DFT results

compound  system  method  result
gaseous SO2Br2  name: dibromodioxosulfur  ωB97M-V//ωB97X-D3(BJ)  Br 4p contribution to the orbital occupied by the extra electron at the optimized anion geometry 59 %; S 3s contribution to the orbital occupied by the extra electron at the optimized anion geometry 14 %; O 2p contribution to the orbital occupied by the extra electron at the optimized anion geometry 14 %; S 3p contribution to the orbital occupied by the extra electron at the optimized anion geometry 9 %; r_rms (added-electron orbital, anion at its optimized geometry) 2.4 angstrom
gaseous SbOBr3  name: tribromooxoantimony  ωB97M-V//ωB97X-D3(BJ)  Br 4p contribution to the orbital occupied by the extra electron at the optimized anion geometry 54 %; Sb 5s contribution to the orbital occupied by the extra electron at the optimized anion geometry 24 %; O 2p contribution to the orbital occupied by the extra electron at the optimized anion geometry 11 %; Sb 5p contribution to the orbital occupied by the extra electron at the optimized anion geometry 8 %; r_rms (added-electron orbital, anion at its optimized geometry) 2.5 angstrom
gaseous CClBr3  name: tribromochloromethane  ωB97M-V//ωB97X-D3(BJ)  Br 4p contribution to the orbital occupied by the extra electron at the optimized anion geometry 56 %; C 2p contribution to the orbital occupied by the extra electron at the optimized anion geometry 22 %; C 2s contribution to the orbital occupied by the extra electron at the optimized anion geometry 12 %; Cl 3p contribution to the orbital occupied by the extra electron at the optimized anion geometry 5 %; r_rms (added-electron orbital, anion at its optimized geometry) 2.1 angstrom
gaseous MnBr3  name: manganese tribromide  ωB97M-V//ωB97X-D3(BJ)  Br 4p contribution to the orbital occupied by the extra electron at the optimized anion geometry 77 %; Mn 3d contribution to the orbital occupied by the extra electron at the optimized anion geometry 22 %; r_rms (added-electron orbital, anion at its optimized geometry) 2.4 angstrom
gaseous AuBr3  name: gold tribromide  ωB97M-V//ωB97X-D3(BJ)  Br 4p contribution to the orbital occupied by the extra electron at the optimized anion geometry 66 %; Au 5d contribution to the orbital occupied by the extra electron at the optimized anion geometry 26 %; Au 6s contribution to the orbital occupied by the extra electron at the optimized anion geometry 5 %; r_rms (added-electron orbital, anion at its optimized geometry) 2.3 angstrom
gaseous CFBr3  name: tribromofluoromethane  ωB97M-V//ωB97X-D3(BJ)  Br 4p contribution to the orbital occupied by the extra electron at the optimized anion geometry 55 %; C 2p contribution to the orbital occupied by the extra electron at the optimized anion geometry 20 %; C 2s contribution to the orbital occupied by the extra electron at the optimized anion geometry 17 %; r_rms (added-electron orbital, anion at its optimized geometry) 2.2 angstrom
gaseous SiHFBr2  name: dibromofluorosilane  ωB97M-V//ωB97X-D3(BJ)  Br 4p contribution to the orbital occupied by the extra electron at the optimized anion geometry 36 %; Si 3p contribution to the orbital occupied by the extra electron at the optimized anion geometry 30 %; Si 3s contribution to the orbital occupied by the extra electron at the optimized anion geometry 23 %; excess-electron orbital weight outside the occupied free-atom shells (relaxed anion) 4 %; r_rms (added-electron orbital, anion at its optimized geometry) 2.2 angstrom
gaseous GeCl2Br2  name: dibromodichlorogermane  ωB97M-V//ωB97X-D3(BJ)  Br 4p contribution to the orbital occupied by the extra electron at the optimized anion geometry 45 %; Ge 4s contribution to the orbital occupied by the extra electron at the optimized anion geometry 30 %; Cl 3p contribution to the orbital occupied by the extra electron at the optimized anion geometry 13 %; Ge 4p contribution to the orbital occupied by the extra electron at the optimized anion geometry 8 %; r_rms (added-electron orbital, anion at its optimized geometry) 2.5 angstrom
gaseous SiHBr3  name: tribromosilane  ωB97M-V//ωB97X-D3(BJ)  Br 4p contribution to the orbital occupied by the extra electron at the optimized anion geometry 43 %; Si 3p contribution to the orbital occupied by the extra electron at the optimized anion geometry 27 %; Si 3s contribution to the orbital occupied by the extra electron at the optimized anion geometry 24 %; r_rms (added-electron orbital, anion at its optimized geometry) 2.3 angstrom
gaseous POBr3  name: tribromooxophosphorus  ωB97M-V//ωB97X-D3(BJ)  Br 4p contribution to the orbital occupied by the extra electron at the optimized anion geometry 61 %; P 3s contribution to the orbital occupied by the extra electron at the optimized anion geometry 23 %; P 3p contribution to the orbital occupied by the extra electron at the optimized anion geometry 8 %; r_rms (added-electron orbital, anion at its optimized geometry) 2.5 angstrom